* gaseous WOF4(OMe2)⁻, doublet, anion of: (dimethyl ether)tetrafluorooxotungsten: ωB97X-D3(BJ) shortest W–O bond length (central atom to ligand) 1.692 Å, longest W(center)–O(ligand) distance 2.500 Å, distance from the tungsten centre to a ligand fluorine atom 1.952 Å, smallest F–W–F bond angle 86 degrees, widest F–W–F angle 152 degrees, smallest ∠(F–W–O) 75 degrees